optB88-vdW//rev-vdW-DF2 predicts that the reaction Mo(N(CH3)2)4* → Mo(CH3NCH2)(N(CH3)2)3* + H* on Mo(111) (remark: this method puts whole depositions too far uphill) has a ΔE_rxn (species adsorbed separately) of -0.95 eV.
r²SCAN-D4//ωB97X-D3(BJ) predicts that the gas-phase ion-pair formation e⁻ + B(vinyl)Cl2 → BCl2⁺ + C2H3⁻ + e⁻ (remark: not checked against measurements) has a thermochemical threshold at 0 K of 11.64 eV.
PBEsol predicts that Sc_ad on Sc-terminated ScAl(111) (CsCl type) (ideal cut, lowest-energy termination) (remark: not checked against measurements; this ideal face wouldn't be stable in equilibrium) has an effective formation energy at 300 °C relative to the stoichiometric bulk crystal of 0.87 eV.
r2SCAN gives an O atom (neighbours Zn at 1.92 Å (which has 4 O), Zn at 1.98 Å (4 O), In at 2.06 Å (5 O); 2.48 Å from the defect) at interstitial H (charge 0; as H on metal; nearest metals Zn at 1.7 Å, Zn at 1.7 Å, Zn at 2.4 Å, Zn at 2.5 Å and Zn at 2.9 Å) in amorphous indium-zinc oxide (1:5 In:Zn) (remark: a learned potential made the glass; the structure isn't a minimum in HSE06; this form is never the stable one in HSE06) a ¹⁷O isotropic hfcc of -29.3 MHz, a ¹⁷O hyperfine coupling Axx (smallest-magnitude principal value) of -8.9 MHz, an intermediate-magnitude principal value of the ¹⁷O hyperfine tensor of -9.3 MHz and an oxygen-17 principal hyperfine parameter A of largest magnitude of -69.7 MHz.
HSE06 predicts that polar orthorhombic (Pca21) Hf0.5Zr0.5O2 with Se on 3.12% of the anion sites (stress-free, one quasi-random Hf16Zr16O62Se2 cell, single domain, axis 1 the long one and 3 along the polarization as counted from fluorite) (remark: not checked against measurements) has an elastic stiffness constant C44 of 60 GPa, an elastic stiffness constant C55 of 82 GPa and an elastic stiffness constant C66 of 122 GPa.
transition-state theory on ωB97M-V//r²SCAN+rVV10 predicts that the reaction Si-H* + BCl3 → Si-Cl* + BHCl2 on Si(100) (2×1) reconstructed surface with every dimer atom capped by one H (1.18 nm² cell, gas at 10 Pa) (remark: r2SCAN+rVV10 missed its lab check on sticking probabilities) has an Arrhenius Ea of the reaction from the adsorbed state at 250 °C of 0.70 eV, a log10 k_fwd (k_fwd in s⁻¹, adsorbed reactant) at 250 °C of 4.9, a log10 of the rate constant of the reverse reaction in s⁻¹ at 250 °C of 4.5 and a log10 of the reaction probability at 250 °C of -8.4.
r2SCAN predicts that Sn on Ga's site next to a vacancy of Ga in wurtzite GaN [P63mc] (net spin 1 μB at charge -1 and 0 μB at charge -2) (remark: from an extrapolated curve; such barriers missed their lab check, and real ones can be far lower) has a classical barrier for hole capture at charge state -2 (configuration-coordinate diagram) of 1.12 eV.
r²SCAN+rVV10 gives a polar o-phase (Pca21) HfO2 (010) film with 6 layers of metal ions and vacuum on both sides (polar axis c, with 2 H2O taken up on each face per 26 Å² cell) (remark: this method missed its lab check) a specific surface energy (mean of both faces, relative to the crystal and free H2O at 0 K) of -0.1 J/m^2 and an average adsorption energy E_ads per H2O molecule, referenced to the clean slab (negative if favourable) of -2.027 eV.
ωB97M-V//PBE0-D3(BJ) predicts that the gas-phase reaction WO2Br2 + SiH4 → WO2HBr + SiH3Br (remark: not checked against measurements) has a one-step activation enthalpy at 298 K relative to the separated reactants of 107.2 kJ mol⁻¹, an activation Gibbs energy ΔG‡ at 298 K and 1 bar for a single step, with separated reactants as the zero of energy of 148 kJ mol⁻¹, an activation Gibbs energy ΔG‡ at 500 K and 1 bar for a single step, with separated reactants as the zero of energy of 177 kJ mol⁻¹ and an activation Gibbs energy ΔG‡ at 700 K and 1 bar for a single step, with separated reactants as the zero of energy of 207 kJ mol⁻¹.
ωB97X-D3(BJ) predicts that gaseous tBuCHO (name: 2,2-dimethylpropanal) has a ZPVE of 3.851 eV.
B3LYP-D4/C-PCM predicts that the intermediate in the aqueous cleavage of the Si-C bond of Si(OH)3-CH2SiH3 (a cluster model of SiC or SiCO) by water (helped by ethylenediamine) (3 further explicit waters, etchant at 1 mol/L, associative path; at this point: adduct) has a d(Si–C) for the bond to the leaving group of 1.896 Å.
RPBE gives substitutional Cu on the Co site (Cu_Co) in fluorite-type cobalt disilicide [Fm-3m] (remark: not checked against measurements) a relaxation volume of 3.7 Å³, a dE_f/dε for biaxial strain in the (001) plane, tension positive of -29 meV/% and a slope of defect formation energy vs. axial tensile strain, uniaxial stress in the [100] direction of -9 meV/%.